When the (110) facet of groatite (NaCaMn$_{2}$(HPO$_{4}$)$_{2}$(PO$_{4}$)) (outermost layer O, subsurface NaMnO) is calculated with r2SCAN+U, the moment within spheres of topmost atoms (Mn) is 4.12 μB.

When the (001) facet of monoclinic BaMo$_{2}$O$_{2}$(P$_{2}$O$_{7}$)$_{2}$ (P2$_{1}$/c) (outermost layer O (out of MoO$_{2}$), subsurface half a plane of O, half a plane of O$_{2}$P$_{2}$, half a plane of O, MoO (out of MoO$_{2}$) and OP) is calculated with r2SCAN+U, the moment within spheres of topmost atoms (Mo) is 0.37 μB.

We ran r2SCAN meta-GGA on the (10-10) surface of YbCuSi (P63/mmc) (ending in half a plane of CuSi over half a plane of CuSi and 2 Yb) and found that its moment within spheres of topmost atoms (Yb) is 0.19 μB.

When the (101) facet of orthorhombic PuRuB$_{2}$ (Pnma) (outermost layer Ru, subsurface 2 Pu) is calculated with r2SCAN meta-GGA, the moment within spheres of topmost atoms (Pu) is 4.77 μB.